Simulation summary

## (100) surface of Si0.5Ge0.5 in the 2×1 reconstruction with one H at each end of every dimer, etch step (*GeH)(*Si)2SiH + HF(g) → (*Si)2SiHF + *GeH2 (HF breaking the Si-Ge dimer bond), at the Si that starts bonded to H at 1.49, Si at 2.35, Si at 2.36 and Ge at 2.46 Å, whose 2.46 Å bond breaks, 1.22 nm² cell
transition-state theory on r2SCAN+rVV10 results
remark: this method missed its lab check on barriers; one random arrangement of the alloy
log10 of the rate constant of crossing the barrier in s⁻¹ (from the adsorbed state, 25 °C): -11.2
log10 of the rate constant of crossing the barrier in s⁻¹ (from the adsorbed state, 250 °C): -1.1

## α-cristobalite SiO2(101) with a single-silanol surface concentration of 4.9 × 10¹⁴ cm⁻², reaction O-SiH2Me* + H2O → O-SiHMe(OH)* + H2 (co-reactant's ligand exchange; following O-H* + SiH3Me → O-SiH2Me* + H2; the grafted Si is bonded to one O of the surface), 1.63 nm² cell
transition-state theory on rev-vdW-DF2//r2SCAN+rVV10 results
remark: r2SCAN+rVV10 missed its lab check on barriers
log10 of the rate constant of crossing the barrier in s⁻¹ (from the adsorbed state, 300 °C): 0.0
log10 of the rate constant of crossing the barrier in s⁻¹ (from the adsorbed state, 400 °C): 1.4

## otherwise Cl-covered Ge(001)-2×1, reaction I* + H* → HI(g) (recombinative desorption) at the two atoms of one dimer (Ge-I and Sn-H), 2.56 nm² cell
transition-state theory on HSE06-D3(BJ)//r2SCAN+rVV10 with a ωB97M-V cluster correction results
remark: r2SCAN+rVV10 missed its lab check on barriers; the products lie above the transition state
log10 of the rate constant of crossing the barrier in s⁻¹ (300 °C): 0.0
log10 of the rate constant of crossing the barrier in s⁻¹ (400 °C): 1.9
log10 of the rate constant of crossing the barrier in s⁻¹ (500 °C): 3.3

## β-Si3N4(0001) with respective NH2 and NH surface densities of 6.0 and 6.0 nm⁻², reaction N-H* + SiH3(NEt2) → N-SiH3* + HNEt2 (first ligand exchange), 1.50 nm² cell
transition-state theory on r2SCAN+rVV10 results
remark: this method missed its lab check on barriers
log10 of the rate constant of crossing the barrier in s⁻¹ (from the adsorbed state, 100 °C): -3.6
log10 of the rate constant of crossing the barrier in s⁻¹ (from the adsorbed state, 200 °C): -0.4
log10 of the rate constant of crossing the barrier in s⁻¹ (from the adsorbed state, 300 °C): 1.7
log10 of the rate constant of crossing the barrier in s⁻¹ (from the adsorbed state, 400 °C): 3.2

## bare Pd(111), reaction NH3 → NH2* + H* (dissociative adsorption), 1.05 nm² cell
transition-state theory on rev-vdW-DF2//r2SCAN+rVV10 results
remark: r2SCAN+rVV10 missed its lab check on barriers; its electronic state is in doubt
log10 of the rate constant of crossing the barrier in s⁻¹ (from the adsorbed state, 400 °C): 3.4

## Si(001) surface with a 2×1 surface unit cell and H termination, reaction SiCl4(g) + H* → SiCl3* + HCl(g) (exchange with a surface group; the two bonds swap partners) at a surface Si atom, 2.36 nm² cell
transition-state theory on ωB97M-V//r2SCAN+rVV10 results
remark: not checked against measurements; another reaction may be faster
log10 of the rate constant of crossing the barrier in s⁻¹ (from the adsorbed state, 800 °C): 2.9
log10 of the rate constant of crossing the barrier in s⁻¹ (from the adsorbed state, 1000 °C): 4.5

## otherwise clean InN(10-10) surface, reaction SiH3* → SiH2* + H* (decomposition of an adsorbed fragment; the group's H moves to a surface N atom that is two bonds from its site, and its Si atom bonds to a surface In atom that is three or more bonds from its site) at two bonded surface atoms (In-H and N-SiH3), 1.61 nm² cell
transition-state theory on rev-vdW-DF2//r2SCAN+rVV10 results
remark: r2SCAN+rVV10 missed its lab check on barriers
log10 of the rate constant of crossing the barrier in s⁻¹ (400 °C): 5.2
log10 of the rate constant of crossing the barrier in s⁻¹ (550 °C): 6.6
log10 of the rate constant of crossing the barrier in s⁻¹ (700 °C): 7.5

## hydroxylated rutile SnO2(110), with 4.7 terminal OH and 4.7 bridging OH per nm², reaction O-H* + O-ZnEt* → (O)2Zn* + C2H6 (later ligand exchange; following O-H* + ZnEt2 → O-ZnEt* + C2H6; the grafted Zn is bonded to one O and one OH of the surface), 1.29 nm² cell
transition-state theory on r2SCAN+rVV10 results
remark: this method missed its lab check on barriers; sensitive to the slab's thickness
log10 of the rate constant of crossing the barrier in s⁻¹ (100 °C): 3.8
log10 of the rate constant of crossing the barrier in s⁻¹ (200 °C): 5.6
log10 of the rate constant of crossing the barrier in s⁻¹ (300 °C): 6.8
log10 of the rate constant of crossing the barrier in s⁻¹ (400 °C): 7.6

## Co(0001) clean surface, reaction W(CO)5* → W(CO)4* + CO* (further dissociation; following W(CO)6 → W(CO)5* + CO*; the grafted W is bonded to three Co of the surface), 0.84 nm² cell
transition-state theory on r2SCAN+rVV10 results
remark: not checked against measurements; the saddle may be that of another motion
log10 of the rate constant of crossing the barrier in s⁻¹ (from the start of the path, 100 °C): 7.5
log10 of the rate constant of crossing the barrier in s⁻¹ (from the start of the path, 200 °C): 8.7
log10 of the rate constant of crossing the barrier in s⁻¹ (from the start of the path, 300 °C): 9.5
log10 of the rate constant of crossing the barrier in s⁻¹ (from the start of the path, 400 °C): 10.1

## clean (2×2)-reconstructed InAs(111)B surface, reaction AsH2C(CH3)3(g) → AsHC(CH3)3* + H* (dissociative adsorption) at two atoms of one trimer (bare As and bare As), 1.92 nm² cell
transition-state theory on rev-vdW-DF2//r2SCAN+rVV10 results
remark: r2SCAN+rVV10 missed its lab check on barriers
log10 of the rate constant of crossing the barrier in s⁻¹ (from the adsorbed state, 400 °C): 0.4
log10 of the rate constant of crossing the barrier in s⁻¹ (from the adsorbed state, 550 °C): 2.7
log10 of the rate constant of crossing the barrier in s⁻¹ (from the adsorbed state, 700 °C): 4.3

## adsorbate-free amorphous Al2O3, ligand transfer O* + Hacnac → O-H* + acnac* (acnac = 4-iminopent-2-en-2-olate), which hands acnac to a top Al atom (originally bonded to 3 O), 1.11 nm² cell
transition-state theory on ωB97M-V//r2SCAN+rVV10 results
remark: not checked against measurements; one patch of a glass that a learned potential made
log10 of the rate constant of crossing the barrier in s⁻¹ (from the adsorbed state, 150 °C): 10.7
log10 of the rate constant of crossing the barrier in s⁻¹ (from the adsorbed state, 250 °C): 11.2
log10 of the rate constant of crossing the barrier in s⁻¹ (from the adsorbed state, 350 °C): 11.5

## 6-fold site of α-AlF3(01-12), ligand transfer F* + AlH(CH3)2 → H* + AlF(CH3)2, which hands H to a top Al atom (originally bonded to 6 F), 1.92 nm² cell
transition-state theory on HSE06-D3(BJ)//r2SCAN+rVV10 results
remark: r2SCAN+rVV10 missed its lab check on barriers; a higher saddle may lie on the way; a lower path may exist; the products lie above the transition state
log10 of the rate constant of crossing the barrier in s⁻¹ (from the start of the path, 150 °C): 0.9
log10 of the rate constant of crossing the barrier in s⁻¹ (from the start of the path, 250 °C): 3.3
log10 of the rate constant of crossing the barrier in s⁻¹ (from the start of the path, 350 °C): 4.9

## bare monoclinic HfO2(-111), reaction AlMe2Cl → AlMeCl* + Me* (dissociative adsorption), 1.31 nm² cell
transition-state theory on r2SCAN+rVV10 results
remark: this method missed its lab check on barriers; a higher saddle may lie on the way; other bonds change too
log10 of the rate constant of crossing the barrier in s⁻¹ (from the adsorbed state, 100 °C): 3.0
log10 of the rate constant of crossing the barrier in s⁻¹ (from the adsorbed state, 200 °C): 5.1
log10 of the rate constant of crossing the barrier in s⁻¹ (from the adsorbed state, 300 °C): 6.4
log10 of the rate constant of crossing the barrier in s⁻¹ (from the adsorbed state, 400 °C): 7.4

## hydroxylated β-Ga2O3(010), with 5.8 terminal OH and 5.8 bridging OH per nm², reaction O-H* + Sn(NMe2)4 → O-Sn(NMe2)3* + HNMe2 (first ligand exchange), 1.37 nm² cell
transition-state theory on r2SCAN+rVV10 results
remark: this method missed its lab check on barriers; a lower path may exist; the products lie above the transition state
log10 of the rate constant of crossing the barrier in s⁻¹ (from the adsorbed state, 100 °C): 8.5
log10 of the rate constant of crossing the barrier in s⁻¹ (from the adsorbed state, 200 °C): 9.4
log10 of the rate constant of crossing the barrier in s⁻¹ (from the adsorbed state, 300 °C): 10.0
log10 of the rate constant of crossing the barrier in s⁻¹ (from the adsorbed state, 400 °C): 10.4

## fluorinated (111) surface of cubic bixbyite In2O3, 3.4 F atoms/nm², ligand transfer F* + HCl → Cl* + HF, which hands Cl to a top In atom (originally bonded to 3 O and 3 F), 1.78 nm² cell
transition-state theory on ωB97M-V//r2SCAN+rVV10 results
remark: r2SCAN+rVV10 missed its lab check on barriers; a barrierless path may exist; the reagent may bind far more strongly at the surface's O
log10 of the rate constant of crossing the barrier in s⁻¹ (from the adsorbed state, 150 °C): 6.8
log10 of the rate constant of crossing the barrier in s⁻¹ (from the adsorbed state, 250 °C): 7.7

## NiCl2(10-14) surface, ligand transfer Cl* + SiI(CH3)3 → I* + SiCl(CH3)3, which hands I to a top Ni atom (originally bonded to 5 Cl), 1.44 nm² cell
transition-state theory on HSE06-D3(BJ)//r2SCAN+rVV10 results
remark: r2SCAN+rVV10 missed its lab check on barriers
log10 of the rate constant of crossing the barrier in s⁻¹ (from the adsorbed state, 150 °C): -0.7
log10 of the rate constant of crossing the barrier in s⁻¹ (from the adsorbed state, 250 °C): 1.8
log10 of the rate constant of crossing the barrier in s⁻¹ (from the adsorbed state, 350 °C): 3.5

## clean wurtzite ZnO(10-10) surface, etch step *OH + *OH → *O + H2O(g) (H2O forming from OH and a neighbouring OH; once the site has reacted with 2 HBr), 1.34 nm² cell
transition-state theory on rev-vdW-DF2//r2SCAN+rVV10 results
remark: not checked against measurements; the initial surface may have a lower form; the products lie above the transition state
log10 of the rate constant of crossing the barrier in s⁻¹ (25 °C): -16.4
log10 of the rate constant of crossing the barrier in s⁻¹ (250 °C): -3.5
log10 of the rate constant of crossing the barrier in s⁻¹ (600 °C): 3.3

## LaF3(0001), ligand transfer F* + GaCl3 → Cl* + GaFCl2, which hands Cl to a top La atom (originally bonded to 9 F), 1.33 nm² cell
transition-state theory on ωB97M-V//r2SCAN+rVV10 results
remark: r2SCAN+rVV10 missed its lab check on barriers; a higher saddle may lie on the way; a lower path may exist; the products lie above the transition state
log10 of the rate constant of crossing the barrier in s⁻¹ (from the adsorbed state, 150 °C): -0.8
log10 of the rate constant of crossing the barrier in s⁻¹ (from the adsorbed state, 250 °C): 1.7
log10 of the rate constant of crossing the barrier in s⁻¹ (from the adsorbed state, 350 °C): 3.4

## bare W(110), reaction OH* → O* + H* (ligand's decomposition on a metal; following H2O → OH* + H), 1.13 nm² cell
transition-state theory on RPBE//r2SCAN+rVV10 results
remark: not checked against measurements
log10 of the rate constant of crossing the barrier in s⁻¹ (100 °C): 8.4
log10 of the rate constant of crossing the barrier in s⁻¹ (200 °C): 9.4
log10 of the rate constant of crossing the barrier in s⁻¹ (300 °C): 10.1
log10 of the rate constant of crossing the barrier in s⁻¹ (400 °C): 10.5

## 4H-SiC(000-1) with bilayer-height steps and H termination away from the reaction site, reaction SiH2Cl* + H* → SiH2* + HCl(g) (elimination from an adsorbed fragment; the group's Cl leaves with the other site's H, and its Si atom bonds to that site) at an atom of a step's edge and a top atom bonded to it (Si-SiH2Cl and C-H), 2.62 nm² cell
transition-state theory on ωB97M-V//r2SCAN+rVV10 results
remark: not checked against measurements; the products lie above the transition state
log10 of the rate constant of crossing the barrier in s⁻¹ (1100 °C): 2.0
log10 of the rate constant of crossing the barrier in s⁻¹ (1350 °C): 3.7
log10 of the rate constant of crossing the barrier in s⁻¹ (1600 °C): 4.9

## zinc blende ZnS(110), unpassivated, etch step ClF3(g) → ClF2 (on 1 S and 1 Zn) + F (on 1 Zn) (ClF3 breaking its Cl-F bond), 1.22 nm² cell
transition-state theory on HSE06-D3(BJ)//r2SCAN+rVV10 results
remark: not checked against measurements; a barrierless path may exist
log10 of the rate constant of crossing the barrier in s⁻¹ (from the adsorbed state, 25 °C): 9.1
log10 of the rate constant of crossing the barrier in s⁻¹ (from the adsorbed state, 250 °C): 10.5
log10 of the rate constant of crossing the barrier in s⁻¹ (from the adsorbed state, 600 °C): 11.2

## amorphous Ta2O5 with 4.7 OH per nm², reaction O-H* + O-AlMe(OiPr)* → (O)2Al(OiPr)* + CH4 (later ligand exchange; following O-H* + AlMe2(OiPr) → O-AlMe(OiPr)* + CH4; the grafted Al is bonded to one O and one OH of the surface), 1.27 nm² cell
transition-state theory on RPBE//r2SCAN+rVV10 results
remark: r2SCAN+rVV10 missed its lab check on barriers; may be largely strain; one patch of a glass that a learned potential made
log10 of the rate constant of crossing the barrier in s⁻¹ (100 °C): 0.8
log10 of the rate constant of crossing the barrier in s⁻¹ (200 °C): 3.2
log10 of the rate constant of crossing the barrier in s⁻¹ (300 °C): 4.8
log10 of the rate constant of crossing the barrier in s⁻¹ (400 °C): 5.9

## clean (10-10) facet of AlN, etch step *NH2 + *NH → *N + NH3(g) (NH3 forming from NH2 and a neighbouring NH; once the site has reacted with 3 HBr), 0.93 nm² cell
transition-state theory on rev-vdW-DF2//r2SCAN+rVV10 results
remark: not checked against measurements; the initial surface may have a lower form; the products lie above the transition state
log10 of the rate constant of crossing the barrier in s⁻¹ (25 °C): -34.1
log10 of the rate constant of crossing the barrier in s⁻¹ (250 °C): -13.6
log10 of the rate constant of crossing the barrier in s⁻¹ (600 °C): -2.7

## (2×2) reconstruction of clean InP(111)A, reaction GaCl3(g) → GaCl2* + Cl* (dissociative adsorption; GaCl2 goes to the P atom and Cl to the In atom) at two bonded surface atoms (bare In and bare P), 1.80 nm² cell
transition-state theory on r2SCAN+rVV10 results
remark: this method missed its lab check on barriers
log10 of the rate constant of crossing the barrier in s⁻¹ (from the adsorbed state, 400 °C): 11.5
log10 of the rate constant of crossing the barrier in s⁻¹ (from the adsorbed state, 550 °C): 11.7
log10 of the rate constant of crossing the barrier in s⁻¹ (from the adsorbed state, 700 °C): 11.8